Calculated properties

## SnTeS4, neutral Sn vacancy in a sheet, 36-atom cell
HISS+SOC results
remark: doubtful
electron affinity χ: 6.01 eV

## CuSc$_5$Zn$_4$ (P4/mmm)
DFT-r2SCAN results
unit-cell edge length a: 3.307 Å
cell length c: 16.62 Å
D$_{calc}$: 5.025 g/cm^3
mean nearest-neighbour (NN) spacing: 2.858 Å
shortest nearest-neighbor distance: 2.821 Å

## CaPb$_2$SnTe$_4$ (P2/m)
MACE-MPA-0 (machine-learned potential) results
VRH shear modulus G: 21.01 GPa
polycrystalline Young's modulus (Hill): 53.04 GPa
Poisson's ratio (Voigt–Reuss–Hill average): 0.263
longitudinal acoustic velocity (polycrystalline average): 3.160 km s⁻¹
polycrystalline transverse sound velocity: 1.793 km s⁻¹
θ$_D$ from the mean sound velocity: 182.5 K

## thallium gallium selenide(100) surface (I4/mcm), 15.9 Å slab
MS1 results
ionisation energy: 5.91 eV